Computed values

| crystal | space group | method | E_mix (ref. Ba₂Ag₂SeTeF₂ and Ca₂Ag₂SeTeF₂, both P4mm) [meV/atom] |
|---|---|---|---|
| Ag₂CaBaSeTeF₂ | Imm2, no. 44 | PBEsol | 15.16 |